Calculated properties

Calculations on HoRbBr4 (space group C2/c) with the Bethe-Salpeter equation (on r2SCAN's bands, from G0W0's gap) (remark: 4f levels left out) yield a calculated photon energy of the first bright exciton (counted from G0W0's gap) of 5.98 eV.
Calculations on AlRb2H2F3 (space group Cmmm) (gap: G0W0) with the Bethe-Salpeter equation (on r2SCAN's bands, from G0W0's gap) yield a calculated photon energy of the first bright exciton (counted from G0W0's gap) of 6.54 eV.
With the Bethe-Salpeter equation (on r2SCAN's bands, from G0W0's gap), we obtain for Zn2CaF6 (space group P-31m) a calculated photon energy of the first bright exciton (counted from G0W0's gap) of 7.96 eV.